compound, symmetry, system, method, result
trigonal ordered InAs0.5Sb0.5(11-20) surface, P3m1, 6.8 Å film, DFT-PBE, ionization energy 4.98 eV
trigonal ordered CdSe0.5Te0.5(11-20) surface, P3m1, 8.9 Å film, TPSS, theoretical smallest direct gap 1.690 eV